At the PBEsol on HSE06 geometries level, O<sub>C</sub>-Si<sub>C</sub> in 4H-silicon carbide (4H polytype, charge +1, spin 1/2, on the hexagonal site of C and the quasi-cubic site of C, about Cs symmetry, nucleus: C with 4 Si at 1.87 to 1.88 Å, 1.87 Å from the atom with the most spin) (remark: this charge is never the stable one) shows a ¹³C Fermi contact term a of 6.21 MHz, a ¹³C anisotropic hyperfine parameter b (A∥ = a + 2b) of 3.54 MHz and a Voronoi spin population of the atom of 0.043 electrons.